Calculated properties

With VASP (HSE06 single points, Freysoldt), we obtain for threefold-coordinated F in 4 nm HfO$_{2}$ on 1 nm SiO$_{2}$ with a +0.2 V dipole a binding energy of 0.000 eV, a log10 of the threshold drift in mV of 0.0939, a log10 of the gate leakage in A/cm² of -4.31 and a log10 of the telegraph noise in µV of 2.45.